Calculated properties

With r2SCAN+rVV10, we obtain for SiAs4Se8 in P-4, no. 81 a magnetization M of 0.00 μB/atom.
Calculations on In31SbSe32S16 in Cm, no. 8 with HSEsol yield a magnetization M of 0.00 μB/atom.
Calculations on ZrTe3 in P21/m, no. 11 with rev-vdW-DF2 yield a magnetization M of 0.00 μB/atom.
Calculations on AcTiO3 in Pm-3m with r²SCAN yield a magnetization M of 0.00 μB/atom.
With r²SCAN, we obtain for TaGaSr2O6 in I4/m, no. 87 a magnetization M of 0.00 μB/atom.
With r2SCAN+rVV10, we obtain for CrCuAs2S6 in C2, no. 5 (remark: the magnetic order is undecided) a magnetization M of 0.00 μB/atom.
With r2SCAN+rVV10, we obtain for Sn3MnAg8Te4S8 in Fmm2, no. 42 (remark: the magnetic order is undecided) a magnetization M of 0.12 μB/atom.
Calculations on orthorhombic perovskite CrCaO3 with r2SCAN+U yield a magnetization M of 0.00 μB/atom.